{"compound": "O_i near the interfaces of HfO2 with a SiO2 interlayer on Si(001)", "system": "d = 0.6 Å into Si from interface 1, upper SiO2/Si(001) face, 2-fold Si coordination for q = 0, 2-fold for q = -2", "method": "DFT-HSE06", "remark": "one site in one model; one charge is only metastable; its rebonding leaves an atom further out short of a bond; the defect moves or rebonds away from this site; not converged with the cell's size; its depth differs with its charge; this method missed its lab check", "thermodynamic transition level ε(0/-2) relative to the Si valence band maximum [eV]": 2.41, "trap depth below the Si conduction band, 0/-2 transition [eV]": -1.28, "(0/-2) charge transition level above the VBM of amorphous SiO2 [eV]": 6.26, "Ec − E(0/-2), amorphous SiO2 [eV]": 1.21, "(0/-2) charge transition level above the VBM of amorphous HfO2 [eV]": 5.60, "Ec − E(0/-2), amorphous HfO2 [eV]": -0.05}
{"compound": "S_Si with additional H near the SiO2/Si(001) interface of model 3", "system": "3.7 Å deep in Si, measured from interface 1", "method": "TASK", "remark": "one site in one model; one charge is only metastable; the same calculation in HSE06 missed its lab check", "thermodynamic transition level ε(0/-1) relative to the Si valence band maximum [eV]": 1.19}
{"compound": "regular Si-Si bond with 2 added H atoms near the Si4O5N2/Si(001) interface", "system": "1.0 Å deep in Si, measured from interface 1", "method": "DFT-HSE06", "remark": "one site in one model; one charge is only metastable; its rebonding leaves an atom further out short of a bond; the defect moves or rebonds away from this site; this method missed its lab check", "thermodynamic transition level ε(+1/0) relative to the Si valence band maximum [eV]": -0.57}